Within r2SCAN+U, Cu3CdFe4O12 in Im-3 is found to have a field gradient Vzz (Fe) of -3.11 ×10²¹ V/m², a field gradient's asymmetry (Fe) of 0.42, a field gradient Vzz (O) of -10.1 ×10²¹ V/m², a field gradient's asymmetry (O) of 0.35, a quadrupole coupling size (O) of 6.24 MHz and a highest NQR line (O) of 1.83 MHz.

In8Se in I4/mmm, No. 139 was studied in DFT-r2SCAN, where its mean Bader basin volume (In) equals 26.5 Å³ and its mean Bader basin volume (Se) equals 26.6 Å³.